Calculated properties

| Formula | System | Theory | Remark | Initial-state O 1s binding energy relative to the average for oxygen in the defect-free film [eV] | Initial-state O 1s core-level shift (CLS) from the same atom's binding energy in the pristine structure [eV] |
|---|---|---|---|---|---|
| underdense amorphous InGaZnO4 of density 5.24 g/cm³ | O atom (bonded to 2 In and 1 Ga; 2.79 Å from the defect) at an O vacancy (charge 0; the missing O was bonded to 2 Ga and 1 Zn; nearest metals Ga at 1.4 Å, Ga at 1.6 Å, Zn at 2.2 Å, Ga at 3.3 Å and In at 3.3 Å) | DFT (r2SCAN) | not checked against measurements; a learned potential made the glass; with the core hole its sign may differ | -0.23 | -0.05 |